Crystal & Space group & System & Method & Remark & Result \\
\hline
(001)-oriented K$_2$TaNiSe$_4$ surface & C2/c, No. 15 & - & r2SCAN+rVV10 & - & ionization potential 4.11 eV \\
Sc2Ti3Si4 & Pnma & (101) surface & r2SCAN & - & work function 3.86 eV \\
(10$\bar{1}$)-oriented Ti$_3$SnO$_8$ surface & P2, No. 3 & - & r2SCAN & - & surface energy 1.36 J/m2 \\
(001)-oriented LuNi$_2$Si$_2$ surface & I4/mmm, No. 139 & non-spin-polarized & r2SCAN & - & surface energy 1.98 J/m2 \\
(103)-oriented LiTi$_2$Al$_3$ surface & P4/mmm, No. 123 & slab: large & r2SCAN & - & adsorption energy of O by r2SCAN -2.827 eV \\
(1$\bar{1}$0)-oriented Pb$_{24}$Ti$_7$SiO$_{40}$ surface & P1, No. 1 & - & r2SCAN & perhaps lowered by a distortion & surface energy 0.54 J/m2 \\
Bi3FeNb12O36 & P1 & - & r2SCAN & - & bulk modulus 80 GPa \\
Cd2BeO3 & Cmc21 & - & HSE06 & - & complexity factor of the electrons in HSE06 1; electron mass in HSE06, in the lightest direction 0.28 mₑ; electron mass in HSE06, in the heaviest direction 0.34 mₑ; assured complexity factor of the electrons in HSE06 1; assured density-of-states mass of the electrons in HSE06 0.29 mₑ; least vertical distance from the electrons' band to the next, near its edge, in HSE06, up to 5 eV 4.09 eV \\